Computed values

Within DFT-HSE06, CaMgIn (P4/nmm) is found to have a bulk modulus of 35 GPa.

Within rVV10, Te$_4$AsP$_3$Cl$_4$ (P3m1) (remark: doubtful: it relaxed to a cell whose proportions differ from the given one's by over 8%) is found to have a bulk modulus of 36 GPa.

AlNiP (F$\bar{4}$3m) was studied in HISS, where its bulk modulus equals 165 GPa.

Within DFT-PBEsol, LaPbO$_2$F (P2$_1$/m) is found to have a bulk modulus of 41 GPa.

NaSrAlH6 (F-43m) was studied in DFT-PBEsol, where its bulk modulus equals 37 GPa.

LiAuTe (F-43m) was studied in DFT-PBEsol, where its bulk modulus equals 63 GPa.

MgHg2Zn3Se6 (P3m1) was studied in PET-OMAD-S+D3(BJ) (machine-learned potential), where its bulk modulus equals 58 GPa.

Within DFT-PBEsol, TiNb2MoN4 (P3m1) is found to have a bulk modulus of 330 GPa.